r2SCAN gives a neutral Li interstitial in Ga5Al2Sb7 [Imm2] (28-atom cell) a calculated largest energy gap near the Fermi level of 0.758 eV and a calculated E$_{gap}$ (HOMO-LUMO) of 0.000 eV.
PBE+D3(BJ) predicts that a substitutional indium impurity at the molybdenum site (site 1 of 2) in molybdenum(IV) telluride [P2$_{1}$/m, #11] (doped with 25% indium) has a length of lattice vector a of 6.359 Å, a b-axis length of 3.487 Å, a c-axis lattice parameter of 13.65 Å, a doped-site bond distance d$_{avg}$, averaged over the 8 nearest neighbours of 3.014 Å and a change in average atomic volume of 4.011 %.
PBEsol predicts that a (100)-oriented ordered Zr$_{0.5}$Ti$_{0.5}$GeSi surface [C2, #5] (thickness t = 6.6 Å) has a DOS within ~0.2 eV of E$_{F}$ of 0.578 states/eV per atom.
LDA predicts that a (100)-oriented ClFeP surface [Pmn2$_{1}$, #31] (thickness t = 8.3 Å) (remark: doubtful) has an E$_{vac}$ − E$_{F}$ of 5.4 eV.
r2SCAN predicts that a substitutional nitrogen impurity at the carbon site (3-fold site) in CGe$_{2}$Si$_{2}$Sn [P1, #1] (1 of 6 replaced) has a substitution energy of -1.1 eV.
SevenNet-0 (machine-learned potential) gives the (110) surface of Fe2CoNi [Pmmm] (7.9 Å film) an E$_{surf}$ of 1.7 J/m^2.
r2SCAN predicts that a (001)-oriented C$_{3}$Hf$_{2}$Ti surface [Immm, #71] (thickness t = 9.6 Å) (remark: doubtful: it includes the strain energy of another functional's geometry) has an E$_{surf}$ of 3.8 J/m^2.
PBEsol gives a (11$\bar{2}$0)-oriented FeMnNiPt surface [R3m, #160] (thickness t = 5.3 Å) (remark: not the ground state) a net magnetic moment μ of 1.8 μ_B/atom.
PBE gives YCd4SbS2O2 [P4/mmm] (remark: doubtful: the cell and its end members may not have kept one structure) a ΔH$_{mix}$ relative to YCd$_{4}$SbO$_{4}$ (P4/mmm) and YCd$_{4}$SbS$_{4}$ (P4/mmm) of 130.4 meV per atom.
PBE gives a (100) surface slab of Co$_{5}$Fe$_{2}$ (≈8-Å-thick layer, film plane {310} in the underlying cubic frame, outermost Fe exchanged for Ru) an E$_{vac}$ − E$_{F}$ of 4.5 eV.
PET-MAD-S 1.6 (machine-learned potential) gives ordered Tl$_{3}$Ta$_{0.5}$Nb$_{0.5}$Se$_{4}$ [P$\bar{4}$3m, #215] a B$_{0}$ of 22 GPa.
PBE0@PBE predicts that a (100)-oriented BaFLiTe surface [P4/nmm, #129] (thickness t = 8.9 Å) has a valence band maximum below the vacuum level of 4.8 eV.